First-principles data

Ba2BiPtO6 (#225) | r2SCAN meta-GGA | cell volume per atom 15.0 A^3/atom
NbMnAu2 (P4/mmm) | r2SCAN meta-GGA | cell volume per atom 16.8 A^3/atom
Ba6AgIn (#139) | r2SCAN meta-GGA | cell volume per atom 51.8 A^3/atom
V12PtSi3 (#47) | r2SCAN meta-GGA | cell volume per atom 13.0 A^3/atom